Calculated properties

LMBJ run on orthorhombic CsAuMnTe2 (cesium gold manganese telluride) (Cmme, No. 67), cell parameters taken from CsAuHgTe2 finished: maximum local spin moment = 4.235 μ_B
HSE06 run on monoclinic Al2CrN3 (aluminum chromium nitride) (C2/m, No. 12), cell parameters taken from Sc2CrN3 finished: maximum local spin moment = 2.810 μ_B